First-principles data

1. ordered MnGa₀.₇₅Al₀.₂₅ (space group Pmmm), fixed Ti₄Ga₃Al cell: WC density of states within about 0.2 eV of the Fermi level 0.570 states/eV per atom, spin polarisation near the Fermi level -37.84 %, largest spin moment on one atom 2.803 μB
2. K2NaAlF6 (space group Fm-3m), -2% biaxial strain in the (111) plane: DFT-r2SCAN (remark: doubtful) hole mass (harmonic mean over directions) 3.502 m_e
3. CdMg3O4 (space group P3m1): MACE-MPA-0 (machine-learned potential) elastic constant C44 32.03 GPa
4. ReAg (space group Pm-3m): RPBE formation energy 1.24 eV per atom